MoSi<sub>2</sub>O<sub>6</sub> (space group #15) by r2SCAN+U → ρ<sub>calc</sub> 3.73 g/cm3
Ag2Cr2AsS6 (space group C2/m) by r²SCAN → ρ<sub>calc</sub> 4.32 g/cm3
IrNiBa<sub>2</sub> (space group #160) by r2SCAN+rVV10 (remark: elastically unstable) → ρ<sub>calc</sub> 6.60 g/cm3
ZrBeLi<sub>6</sub>F<sub>12</sub> (space group #141) by r²SCAN → ρ<sub>calc</sub> 3.12 g/cm3 [measured: density 3.06 g/cm³ (single crystal, X-ray density)]